Relaxed structures from a DFT study of these cases, among others:
- the reaction OH(surface) + HBr(g) → Br(surface) + H2O(g) on β-Si3N4(0001) with 6.0 OH and 6.0 NH per nm², after replacing 0.7 OH per nm² by Br
- the reaction OH(surface) + 1/2 Br2(g) → Br(surface) + 1/2 O2(g) + 1/2 H2(g) on β-Si3N4(0001) with 6.0 OH and 6.0 NH per nm², after replacing 0.7 OH per nm² by Br
- the reaction OH(surface) + HBr(g) → Br(surface) + H2O(g) on β-Si3N4(0001) with 6.0 OH and 6.0 NH per nm², after replacing 2.0 OH per nm² by Br
- the reaction OH(surface) + 1/2 Br2(g) → Br(surface) + 1/2 O2(g) + 1/2 H2(g) on β-Si3N4(0001) with 6.0 OH and 6.0 NH per nm², after replacing 2.0 OH per nm² by Br
- the reaction OH(surface) + HBr(g) → Br(surface) + H2O(g) on β-Si3N4(0001) with 6.0 OH and 6.0 NH per nm², after replacing 4.0 OH per nm² by Br
- the reaction OH(surface) + 1/2 Br2(g) → Br(surface) + 1/2 O2(g) + 1/2 H2(g) on β-Si3N4(0001) with 6.0 OH and 6.0 NH per nm², after replacing 4.0 OH per nm² by Br
- the reaction OH(surface) + HBr(g) → Br(surface) + H2O(g) on β-Si3N4(0001) with 6.0 OH and 6.0 NH per nm², after replacing 6.0 OH per nm² by Br
- the reaction OH(surface) + 1/2 Br2(g) → Br(surface) + 1/2 O2(g) + 1/2 H2(g) on β-Si3N4(0001) with 6.0 OH and 6.0 NH per nm², after replacing 6.0 OH per nm² by Br

They can include metastable forms and reference structures, such as a clean host or a free molecule. Learned potentials proposed many of the starting structures, and made any amorphous part.

The surface at one coverage (BrH35N60O8Si45), relaxed in r2SCAN+rVV10 with the first 60 atoms held:
149
Lattice="13.1581 0 0 -6.5791 11.3953 0 0 0 28" pbc="T T F"
H 10.907 0.976 2
H 6.859 1.361 2
H 1.971 1.461 2
H 4.328 4.775 2
H 0.28 5.159 2
H 8.55 5.26 2
H -2.251 8.573 2
H 6.859 8.958 2
H 1.971 9.058 2
H 4.546 1.866 2.36
H -0.657 2.727 2.36
H 9.269 3.005 2.359
H -2.033 5.664 2.36
H 5.922 6.525 2.36
H 2.689 6.803 2.359
H 4.546 9.463 2.36
H -0.657 10.323 2.36
H -3.89 10.602 2.359
N 8.772 0 3.197
Si 10.487 0.212 3.197
Si 7.731 1.379 3.197
Si 1.52 2.207 3.197
N -0.203 2.392 3.197
N 4.609 2.426 3.197
N 8.752 2.779 3.197
N 2.193 3.798 3.197
Si 3.908 4.011 3.197
Si 1.152 5.177 3.197
Si 8.099 6.006 3.197
N -1.97 6.225 3.197
N 6.376 6.191 3.197
N 2.173 6.577 3.197
N -4.386 7.597 3.197
Si -2.672 7.809 3.197
Si 7.731 8.975 3.197
Si 1.52 9.804 3.197
N -0.203 9.989 3.197
N 4.609 10.023 3.197
N -4.406 10.375 3.197
N 4.386 0 4.649
N 10.985 1.02 4.649
N 1.97 1.372 4.649
N 6.783 1.406 4.649
Si 5.059 1.591 4.649
Si -1.152 2.42 4.649
Si 9.251 3.586 4.649
N -2.193 3.799 4.649
N 4.406 4.818 4.649
N 0.203 5.205 4.649
N 8.549 5.171 4.649
Si -1.52 5.389 4.649
Si 5.427 6.218 4.649
Si 2.672 7.384 4.649
N 4.386 7.597 4.649
N -2.173 8.617 4.649
N 1.97 8.969 4.649
N 6.782 9.003 4.649
Si 5.059 9.188 4.649
Si -1.152 10.017 4.649
Si -3.908 11.183 4.649
N 8.773 0.001 6.117
Si 10.494 0.196 6.098
Si 7.742 1.391 6.097
Si 1.504 2.207 6.097
N -0.221 2.396 6.1
N 4.617 2.413 6.103
N 8.765 2.792 6.099
N 2.193 3.797 6.119
Si 3.912 4 6.104
Si 1.16 5.188 6.095
Si 8.087 6.008 6.097
N -1.965 6.208 6.098
N 6.357 6.186 6.099
N 2.186 6.587 6.099
N -4.387 7.599 6.116
Si -2.667 7.795 6.098
Si 7.739 8.988 6.1
Si 1.506 9.808 6.096
N -0.219 9.996 6.098
N 4.614 10.003 6.101
N -4.391 10.386 6.098
N 10.995 0.992 7.549
N 1.941 1.369 7.546
N 6.8 1.424 7.548
N 0.215 5.22 7.542
N 8.549 5.183 7.54
N -2.156 8.589 7.547
N 1.944 8.976 7.547
Si 5.083 1.58 7.558
Si -1.167 2.402 7.563
Si 9.245 3.607 7.563
N 4.407 4.799 7.578
Si -1.505 5.385 7.562
Si 5.425 6.209 7.569
Si 2.663 7.405 7.56
N 6.8 9.027 7.55
Si 5.081 9.182 7.568
Si -1.162 10 7.561
Si -3.915 11.194 7.564
N -2.192 3.795 7.664
N 4.383 7.594 7.663
N -2.192 11.392 7.66
N 6.449 6.219 8.923
Si 10.47 0.222 9.017
Si 7.733 1.361 9.015
Si 1.529 2.202 9.012
N -0.171 2.409 8.971
N 4.563 2.43 8.966
N 8.751 2.737 8.965
Si 3.875 3.989 9.009
Si 1.141 5.154 9.006
Si 8.13 6.02 9.009
N -1.999 6.243 8.973
N 2.157 6.533 8.957
Si -2.677 7.821 9.018
Si 7.729 8.944 9.022
Si 1.538 9.817 9.013
N -0.165 10.017 8.967
N 4.568 10.042 8.97
N -4.401 10.325 8.968
N 8.772 0.001 9.138
N 2.179 3.789 9.118
N -4.369 7.599 9.14
H 4.127 1.807 9.645
H 9.506 2.67 9.646
H -0.476 3.117 9.638
H -2.471 5.625 9.634
H 4.128 9.42 9.647
H -3.632 10.233 9.631
H -0.473 10.726 9.632
H 2.882 6.522 9.671
H 6.044 6.664 9.739
H 1.878 0.438 10.26
O 10.917 1.088 10.325
O 6.763 1.312 10.328
O 2.064 1.389 10.32
H 11.838 1.387 10.27
H 6.072 1.989 10.314
H 8.401 4.273 10.31
O 0.177 5.105 10.321
O 8.658 5.206 10.322
H -0.552 5.742 10.258
H 1.803 8.066 10.313
O -2.219 8.69 10.321
O 6.771 8.924 10.339
H -1.302 8.998 10.251
O 2.057 8.999 10.329
H 6.052 9.571 10.285
Br 4.44 4.916 10.981

The surface at one coverage (Br3H33N60O6Si45), relaxed in r2SCAN+rVV10 with the first 60 atoms held:
147
Lattice="13.1581 0 0 -6.5791 11.3953 0 0 0 28" pbc="T T F"
H 10.907 0.976 2
H 6.859 1.361 2
H 1.971 1.461 2
H 4.328 4.775 2
H 0.28 5.159 2
H 8.55 5.26 2
H -2.251 8.573 2
H 6.859 8.958 2
H 1.971 9.058 2
H 4.546 1.866 2.36
H -0.657 2.727 2.36
H 9.269 3.005 2.359
H -2.033 5.664 2.36
H 5.922 6.525 2.36
H 2.689 6.803 2.359
H 4.546 9.463 2.36
H -0.657 10.323 2.36
H -3.89 10.602 2.359
N 8.772 0 3.197
Si 10.487 0.212 3.197
Si 7.731 1.379 3.197
Si 1.52 2.207 3.197
N -0.203 2.392 3.197
N 4.609 2.426 3.197
N 8.752 2.779 3.197
N 2.193 3.798 3.197
Si 3.908 4.011 3.197
Si 1.152 5.177 3.197
Si 8.099 6.006 3.197
N -1.97 6.225 3.197
N 6.376 6.191 3.197
N 2.173 6.577 3.197
N -4.386 7.597 3.197
Si -2.672 7.809 3.197
Si 7.731 8.975 3.197
Si 1.52 9.804 3.197
N -0.203 9.989 3.197
N 4.609 10.023 3.197
N -4.406 10.375 3.197
N 4.386 0 4.649
N 10.985 1.02 4.649
N 1.97 1.372 4.649
N 6.783 1.406 4.649
Si 5.059 1.591 4.649
Si -1.152 2.42 4.649
Si 9.251 3.586 4.649
N -2.193 3.799 4.649
N 4.406 4.818 4.649
N 0.203 5.205 4.649
N 8.549 5.171 4.649
Si -1.52 5.389 4.649
Si 5.427 6.218 4.649
Si 2.672 7.384 4.649
N 4.386 7.597 4.649
N -2.173 8.617 4.649
N 1.97 8.969 4.649
N 6.782 9.003 4.649
Si 5.059 9.188 4.649
Si -1.152 10.017 4.649
Si -3.908 11.183 4.649
N 8.772 0.003 6.115
Si 10.494 0.198 6.097
Si 7.738 1.387 6.104
Si 1.509 2.209 6.104
N -0.216 2.397 6.099
N 4.619 2.413 6.099
N 8.763 2.788 6.1
N 2.191 3.797 6.115
Si 3.911 4.001 6.094
Si 1.161 5.191 6.097
Si 8.083 6.007 6.098
N -1.967 6.211 6.1
N 6.359 6.192 6.098
N 2.183 6.591 6.098
N -4.384 7.595 6.115
Si -2.668 7.799 6.104
Si 7.738 8.984 6.094
Si 1.509 9.807 6.094
N -0.219 9.987 6.099
N 4.616 10.008 6.098
N -4.399 10.39 6.099
N 11.008 0.995 7.545
N 4.389 4.818 7.533
N 0.213 5.237 7.545
N 8.516 5.163 7.545
N 1.979 8.983 7.533
N 6.79 8.989 7.533
N 4.386 0 7.649
N 1.953 1.381 7.574
N 6.798 1.417 7.574
Si 5.07 1.591 7.566
Si -1.161 2.407 7.56
Si 9.244 3.601 7.56
Si -1.504 5.388 7.56
Si 5.411 6.205 7.56
Si 2.668 7.406 7.56
N -2.172 8.598 7.574
Si 5.079 9.18 7.56
Si -1.157 10.008 7.566
Si -3.912 11.192 7.566
N -2.193 3.798 7.661
N 4.386 7.597 7.664
N 4.551 2.485 8.915
N -0.124 10.01 8.915
N -4.428 10.297 8.915
Si 10.501 0.22 9.014
Si 7.763 1.34 9.01
Si 1.537 2.254 9.011
N -0.163 2.431 8.965
N 8.766 2.724 8.966
Si 3.885 4.041 9.001
Si 1.138 5.185 9.014
Si 8.099 5.99 9.014
N -2.024 6.24 8.966
N 6.4 6.189 8.97
N 2.16 6.556 8.97
Si -2.721 7.801 9.011
Si 7.716 8.941 9.001
Si 1.557 9.809 9.001
N 4.598 10.045 8.97
N 2.183 3.832 9.112
N 8.748 7.572 9.112
N 2.227 11.387 9.112
H 9.523 2.661 9.645
H -0.487 3.118 9.645
H -2.46 5.616 9.644
H 2.917 6.48 9.649
H 6.088 6.884 9.648
H 4.152 9.427 9.648
H 4.531 1.953 9.778
H -0.574 10.29 9.779
H -3.96 10.546 9.779
O 10.929 1.087 10.33
H 11.861 1.35 10.324
H 8.399 4.247 10.322
O 4.313 4.887 10.328
O 0.172 5.123 10.329
H 5.248 5.137 10.32
O 8.635 5.185 10.329
H -0.524 5.795 10.319
H 1.822 8.082 10.324
O 6.769 8.889 10.328
O 2.075 9.016 10.329
H 6.085 9.574 10.319
Br 2.052 1.308 10.985
Br 6.686 1.366 10.985
Br -2.159 8.721 10.985

The surface at one coverage (Br6H30N60O3Si45), relaxed in r2SCAN+rVV10 with the first 60 atoms held:
144
Lattice="13.1581 0 0 -6.5791 11.3953 0 0 0 28" pbc="T T F"
H 10.907 0.976 2
H 6.859 1.361 2
H 1.971 1.461 2
H 4.328 4.775 2
H 0.28 5.159 2
H 8.55 5.26 2
H -2.251 8.573 2
H 6.859 8.958 2
H 1.971 9.058 2
H 4.546 1.866 2.36
H -0.657 2.727 2.36
H 9.269 3.005 2.359
H -2.033 5.664 2.36
H 5.922 6.525 2.36
H 2.689 6.803 2.359
H 4.546 9.463 2.36
H -0.657 10.323 2.36
H -3.89 10.602 2.359
N 8.772 0 3.197
Si 10.487 0.212 3.197
Si 7.731 1.379 3.197
Si 1.52 2.207 3.197
N -0.203 2.392 3.197
N 4.609 2.426 3.197
N 8.752 2.779 3.197
N 2.193 3.798 3.197
Si 3.908 4.011 3.197
Si 1.152 5.177 3.197
Si 8.099 6.006 3.197
N -1.97 6.225 3.197
N 6.376 6.191 3.197
N 2.173 6.577 3.197
N -4.386 7.597 3.197
Si -2.672 7.809 3.197
Si 7.731 8.975 3.197
Si 1.52 9.804 3.197
N -0.203 9.989 3.197
N 4.609 10.023 3.197
N -4.406 10.375 3.197
N 4.386 0 4.649
N 10.985 1.02 4.649
N 1.97 1.372 4.649
N 6.783 1.406 4.649
Si 5.059 1.591 4.649
Si -1.152 2.42 4.649
Si 9.251 3.586 4.649
N -2.193 3.799 4.649
N 4.406 4.818 4.649
N 0.203 5.205 4.649
N 8.549 5.171 4.649
Si -1.52 5.389 4.649
Si 5.427 6.218 4.649
Si 2.672 7.384 4.649
N 4.386 7.597 4.649
N -2.173 8.617 4.649
N 1.97 8.969 4.649
N 6.782 9.003 4.649
Si 5.059 9.188 4.649
Si -1.152 10.017 4.649
Si -3.908 11.183 4.649
Si 10.487 0.206 6.099
Si 7.738 1.387 6.094
Si 1.509 2.209 6.094
N -0.218 2.388 6.096
N 4.615 2.416 6.097
N 8.756 2.793 6.096
N 2.196 3.8 6.108
Si 3.912 4 6.102
Si 1.157 5.181 6.099
Si 8.093 6.009 6.099
N -1.959 6.214 6.096
N 6.364 6.189 6.099
N 2.178 6.588 6.099
N -4.388 7.599 6.108
Si -2.667 7.8 6.094
Si 7.737 8.985 6.102
Si 1.509 9.805 6.102
N -0.216 9.989 6.097
N 4.617 10.014 6.099
N -4.399 10.386 6.097
N 2.193 11.392 6.108
N 1.974 1.378 7.53
N 6.786 1.4 7.53
N -2.18 8.617 7.53
N 10.958 1.026 7.555
Si 5.077 1.584 7.554
Si -1.162 2.412 7.558
Si 9.249 3.599 7.558
N -2.193 3.798 7.645
N 4.416 4.801 7.569
N 0.212 5.179 7.555
N 8.568 5.191 7.555
Si -1.508 5.384 7.558
Si 5.424 6.21 7.562
Si 2.667 7.391 7.562
N 4.386 7.597 7.648
N 1.951 8.969 7.569
N 6.792 9.02 7.569
Si 5.068 9.189 7.562
Si -1.166 10.005 7.554
Si -3.91 11.201 7.554
N 4.386 0 7.657
N -0.142 2.38 8.915
N 8.711 2.732 8.916
N 6.453 6.217 8.919
N -1.99 6.284 8.916
N 2.158 6.497 8.919
N 4.549 10.077 8.919
Si 10.438 0.225 8.996
Si 7.705 1.374 8.998
Si 1.537 2.187 8.998
N 4.585 2.445 8.959
Si 3.887 3.997 9.005
Si 1.166 5.129 8.996
Si 8.134 6.042 8.996
Si -2.662 7.834 8.998
Si 7.754 8.964 9.005
Si 1.519 9.829 9.006
N -0.175 10.001 8.96
N -4.409 10.345 8.96
N 8.743 0.01 9.078
N 2.199 3.768 9.079
N -4.362 7.617 9.078
H 4.209 1.825 9.673
H -3.682 10.326 9.672
H -0.521 10.641 9.671
H -0.591 2.664 9.778
H 9.179 2.981 9.779
H -2.002 5.756 9.78
H 5.998 6.492 9.781
H 2.626 6.752 9.781
H 4.548 9.549 9.784
O 6.782 1.308 10.342
O 2.054 1.419 10.342
O -2.257 8.666 10.342
H 1.716 0.52 10.429
H 6.179 2.055 10.437
H -1.308 8.823 10.429
Br 10.966 1.124 10.984
Br 4.424 4.913 10.987
Br 0.123 5.135 10.985
Br 8.649 5.135 10.985
Br 2.043 8.906 10.987
Br 6.691 8.97 10.987

The surface at one coverage (Br9H27N60Si45), relaxed in r2SCAN+rVV10 with the first 60 atoms held:
141
Lattice="13.1581 0 0 -6.5791 11.3953 0 0 0 28" pbc="T T F"
H 10.907 0.976 2
H 6.859 1.361 2
H 1.971 1.461 2
H 4.328 4.775 2
H 0.28 5.159 2
H 8.55 5.26 2
H -2.251 8.573 2
H 6.859 8.958 2
H 1.971 9.058 2
H 4.546 1.866 2.36
H -0.657 2.727 2.36
H 9.269 3.005 2.359
H -2.033 5.664 2.36
H 5.922 6.525 2.36
H 2.689 6.803 2.359
H 4.546 9.463 2.36
H -0.657 10.323 2.36
H -3.89 10.602 2.359
N 8.772 0 3.197
Si 10.487 0.212 3.197
Si 7.731 1.379 3.197
Si 1.52 2.207 3.197
N -0.203 2.392 3.197
N 4.609 2.426 3.197
N 8.752 2.779 3.197
N 2.193 3.798 3.197
Si 3.908 4.011 3.197
Si 1.152 5.177 3.197
Si 8.099 6.006 3.197
N -1.97 6.225 3.197
N 6.376 6.191 3.197
N 2.173 6.577 3.197
N -4.386 7.597 3.197
Si -2.672 7.809 3.197
Si 7.731 8.975 3.197
Si 1.52 9.804 3.197
N -0.203 9.989 3.197
N 4.609 10.023 3.197
N -4.406 10.375 3.197
N 4.386 0 4.649
N 10.985 1.02 4.649
N 1.97 1.372 4.649
N 6.783 1.406 4.649
Si 5.059 1.591 4.649
Si -1.152 2.42 4.649
Si 9.251 3.586 4.649
N -2.193 3.799 4.649
N 4.406 4.818 4.649
N 0.203 5.205 4.649
N 8.549 5.171 4.649
Si -1.52 5.389 4.649
Si 5.427 6.218 4.649
Si 2.672 7.384 4.649
N 4.386 7.597 4.649
N -2.173 8.617 4.649
N 1.97 8.969 4.649
N 6.782 9.003 4.649
Si 5.059 9.188 4.649
Si -1.152 10.017 4.649
Si -3.908 11.183 4.649
N 8.772 0 6.104
Si 10.488 0.206 6.099
Si 7.736 1.383 6.099
Si 1.514 2.209 6.099
N -0.214 2.388 6.096
N 4.618 2.419 6.096
N 8.754 2.789 6.096
N 2.193 3.798 6.103
Si 3.909 4.005 6.099
Si 1.156 5.182 6.099
Si 8.093 6.008 6.099
N -1.961 6.218 6.096
N 6.366 6.186 6.096
N 2.175 6.588 6.096
N -4.386 7.597 6.104
Si -2.67 7.803 6.099
Si 7.736 8.98 6.099
Si 1.514 9.806 6.099
N -0.214 9.985 6.096
N 4.618 10.016 6.096
N -4.404 10.386 6.096
N 4.386 0 7.643
N 10.97 1.027 7.552
N 1.984 1.382 7.552
N 6.784 1.39 7.552
Si 5.068 1.588 7.555
Si -1.159 2.414 7.555
Si 9.249 3.596 7.555
N -2.193 3.798 7.643
N 4.391 4.825 7.552
N 0.205 5.188 7.552
N 8.562 5.18 7.552
Si -1.511 5.386 7.555
Si 5.42 6.212 7.555
Si 2.67 7.394 7.555
N 4.386 7.597 7.643
N -2.188 8.623 7.552
N 1.983 8.979 7.552
N 6.784 8.987 7.552
Si 5.068 9.184 7.555
Si -1.159 10.011 7.555
Si -3.909 11.192 7.555
N -0.141 2.393 8.919
N 4.578 2.48 8.919
N 8.722 2.724 8.919
N 6.438 6.191 8.919
N -2.001 6.278 8.919
N 2.143 6.523 8.919
N -0.141 9.99 8.919
N 4.578 10.077 8.919
N -4.436 10.321 8.919
N 8.772 0 9.047
Si 10.467 0.22 8.995
Si 7.735 1.357 8.995
Si 1.537 2.221 8.995
N 2.193 3.798 9.047
Si 3.888 4.019 8.995
Si 1.155 5.155 8.995
Si 8.116 6.019 8.995
N -4.386 7.597 9.047
Si -2.692 7.817 8.995
Si 7.735 8.954 8.995
Si 1.537 9.818 8.995
H 4.576 1.951 9.783
H -0.597 2.664 9.782
H 9.185 2.984 9.782
H -2.001 5.75 9.783
H 5.982 6.463 9.782
H 2.606 6.783 9.782
H 4.576 9.548 9.783
H -0.597 10.261 9.782
H -3.973 10.581 9.782
Br 10.972 1.124 10.983
Br 2.067 1.331 10.983
Br 6.699 1.342 10.983
Br 4.393 4.923 10.983
Br 0.12 5.141 10.983
Br 8.646 5.13 10.983
Br -2.186 8.721 10.983
Br 2.067 8.928 10.983
Br 6.699 8.939 10.983
